Simulation summary

According to r²SCAN, tetragonal BaMgAlSn2 [I-4m2] (+2.25% shear deformation between [001] and [100]) has a density of states N(E) averaged over approximately EF ± 0.2 eV of 0.385 states/eV per atom, an E_strain of 0.769 meV/atom and a σ_shear of 0.385 GPa.

According to r²SCAN, MgLa3O [Pm-3m] (remark: without LO-TO splitting) has a highest Γ-point phonon frequency of 319 cm⁻¹.

According to HSE12s+SOC, orthorhombic BaSrBeAs2 [Cmc21] has a theoretical band gap of 0.23 eV.

According to LDA, TlIn4I2Br3 [Imm2] has a ΔEf of -0.86 eV atom⁻¹.

According to HISS, cubic V3Hg [Pm-3n] has a density of states N(E) averaged over approximately EF ± 0.2 eV of 0.422 states/eV per atom, a spin polarization near the Fermi level of 23.21 % and a maximum site-projected spin moment of 1.817 Bohr magnetons.

At the OFR2 level, trigonal Ag2ZrP2 [P-3m1] shows a density of states N(E) averaged over approximately EF ± 0.2 eV of 0.103 states/eV per atom.

At the r²SCAN level, tetragonal Ag2SeI4 [I4/m] shows a cell volume per atom of 35.7 Å³/atom.

According to vdW-DF-C09, tetragonal Zn4S2SeTe [I-42m] has a directional harmonic mean hole mass ⟨1/mh*⟩⁻¹ of 0.273 m_0.